Computed values

crystal, symmetry, theory, net magnetization [Bohr magnetons per atom]
NaClF₂, P3₁21, r2SCAN meta-GGA, 0.0